crystal & symmetry & case & functional & remark & result \\
\hline
K$_3$VO$_4$ & I-42m, No. 121 & - & DFT (r2SCAN) & - & clamped-ion dielectric permittivity ε(∞) 2.48; ionic part of the relative permittivity 3.44; refractive index n 1.58; birefringence Δn 0.000; electronic zero-frequency reflectivity R(0) 0.050; electronic contribution to the polarizability 12.7 Å³ per formula unit \\
α-SrSiO3 & C2/c & holes & HSE06 + spin-orbit coupling & The holes are so heavy that they may hop rather than move in bands, which the calculation assumes & S at carrier concentration 1e+18 cm⁻³ and T = 900 K 844 uV/K; S at carrier concentration 1e+19 cm⁻³ and T = 900 K 646 uV/K; S at carrier concentration 1e+20 cm⁻³ and T = 900 K 447 uV/K; S at carrier concentration 1e+21 cm⁻³ and T = 900 K 249 uV/K \\
LaHfSbO6 & P-31c & - & DFT (r2SCAN) & - & vibrational free energy at 50 K 64 meV atom⁻¹; vibrational free energy at 100 K 62 meV atom⁻¹; vibrational free energy at 200 K 52 meV atom⁻¹; vibrational free energy at 298 K 34 meV atom⁻¹; vibrational free energy at 600 K -58 meV atom⁻¹; vibrational free energy at 1000 K -234 meV atom⁻¹ \\
KYHP$_3$O$_{10}$ & P-1, No. 2 & - & DFT (r2SCAN) & - & clamped-ion dielectric permittivity ε(∞) 2.55; ionic part of the relative permittivity 4.45; refractive index n 1.60; birefringence Δn 0.040; electronic zero-frequency reflectivity R(0) 0.053; electronic contribution to the polarizability 16.7 Å³ per formula unit \\